Simulation summary

* pristine (100) surface of TiN, reaction MoO2Cl2 → MoO2Cl* + Cl* at a full inhibitor layer of benzenethiol (bound by PhSH → C6H5S* + ½ H2; 2.8 per nm²), 1.78 nm² cell, gas at 10 Pa: transition-state theory on optB88-vdW//r²SCAN+rVV10 (remark: not checked against measurements; from a constrained structure, not a true saddle; the inhibitors move aside, over an unknown barrier; with estimated vibrations) log10 of the reverse rate constant in s⁻¹ at 400 °C 11.0, log10 of the forward rate per site in s⁻¹ at 400 °C, ignoring the reverse reaction 4.2